W substituting for Al at the coincidence interface of NiAl(110) with O-terminated α-quartz SiO2(0001), one solute atom per 1.74 nm², matched at 15:8 surface cells, rotated by 30°, SiO2 strained by 2.9% and 0.8%
functional: DFT-r2SCAN
remark: not checked against measurements; an idealized interface, with no sites tried inside the SiO2; the partner has distorted
energy of the solute at its most stable segregation site minus that on a substitutional site in bulk NiAl: -0.71 eV